GeSe3Sn2 (P3m1), -0.8% biaxial strain in the (11-20) plane by DFT (PBEsol) → average volume per atom 24.4 Å3/atom
HfTaGaC (P-3m1), +1% biaxial strain in the (11-20) plane, other dimensions held by PET-MAD-S 1.6 (machine-learned potential) → energy difference ΔE with respect to the unstrained lattice 3.545 meV/atom, average in-plane normal stress (+ tensile, − compressive) 3.771 GPa
L12 ZrPt3 (Pm-3m) by DFT (PBEsol) (remark: without LO-TO splitting) → highest phonon wavenumber at q = 0 (without LO–TO splitting) 178 cm-1
AgIn2 (Fm-3m) by PBEsol+SOC → density of states within about 0.2 eV of the Fermi energy 0.366 states/eV per atom, mean Fermi velocity ⟨vF⟩ 12.20 10⁵ m/s
SeTe2Zn3 (P6_3mc) by AM05 → electron effective mass 0.10 mₑ
PtRu5 (P-62m) by DFT (PBEsol) → average volume per atom 13.6 Å3/atom
Hf2P3Si (P-4m2) by DFT (PBEsol) → lowest q = 0 optical phonon frequency ν_opt (minus sign if imaginary) 80.30 cm-1
CdNa2SeSiTe3 (Cm) by r²SCAN+rVV10+SOC (remark: doubtful) → hole effective mass (harmonic mean over directions) 0.677 mₑ